{"formula": "Ag2HgSiSTe3", "sg": "Cm, monoclinic", "xc": "SevenNet-0 (machine-learned potential)", "lowest zone-center optical phonon frequency (negative if imaginary) [cm⁻¹]": 18.41}
{"formula": "Gd9ZnGa2", "sg": "Cmmm", "xc": "DFT-r2SCAN", "lowest zone-center optical phonon frequency (negative if imaginary) [cm⁻¹]": 47.10}
{"formula": "Ti5Ir7", "sg": "P-3m1, trigonal", "xc": "SevenNet-l3i5 (machine-learned potential)", "lowest zone-center optical phonon frequency (negative if imaginary) [cm⁻¹]": -53.28}
{"formula": "hcp Ru", "case": "+1.6% biaxial strain parallel to (0001), zero out-of-plane strain", "xc": "DFT-r2SCAN", "lowest zone-center optical phonon frequency (negative if imaginary) [cm⁻¹]": 193.1}
{"formula": "IrRh2Fe3Cu2", "sg": "Fmmm, orthorhombic", "xc": "MACE-MPA-0 (machine-learned potential)", "lowest zone-center optical phonon frequency (negative if imaginary) [cm⁻¹]": 57.76}
{"formula": "GaBi3Se2Te4", "sg": "Imm2", "xc": "PET-MAD-S 1.6 (machine-learned potential)", "lowest zone-center optical phonon frequency (negative if imaginary) [cm⁻¹]": -58.58}
{"formula": "Ti2Zr2O", "sg": "P4/mmm, tetragonal", "xc": "SevenNet-0 (machine-learned potential)", "lowest zone-center optical phonon frequency (negative if imaginary) [cm⁻¹]": 93.93}
{"formula": "YAgSeTe", "sg": "R-3m, rhombohedral", "xc": "MACE-MPA-0+D3(BJ) (machine-learned potential)", "lowest zone-center optical phonon frequency (negative if imaginary) [cm⁻¹]": 40.51}
{"formula": "Cs2TiClBr5", "sg": "I4mm, tetragonal", "xc": "PET-MAD-S 1.6 (machine-learned potential)", "lowest zone-center optical phonon frequency (negative if imaginary) [cm⁻¹]": 33.08}
{"formula": "C8H8N2O2", "sg": "C2/c, monoclinic", "case": "at 4.5 GPa", "xc": "rVV10", "lowest zone-center optical phonon frequency (negative if imaginary) [cm⁻¹]": 98.00}
{"formula": "PuGa", "sg": "R-3m, rhombohedral", "xc": "DFT-PBEsol", "remark": "not the ground state", "lowest zone-center optical phonon frequency (negative if imaginary) [cm⁻¹]": 80.15}
{"formula": "Ti2CoZn", "sg": "P4/mmm", "xc": "PET-OMat-S (machine-learned potential)", "lowest zone-center optical phonon frequency (negative if imaginary) [cm⁻¹]": 116.9}